DFT results

KRbCdZn2Se4 (space group Cm), on the lattice of KRbMgZn2Se4 / r2SCAN meta-GGA / computed E_gap: 1.97 eV
ZnLaSn (space group #139), with the lattice vectors of MgLaSn / HISS / computed E_gap: 0.00 eV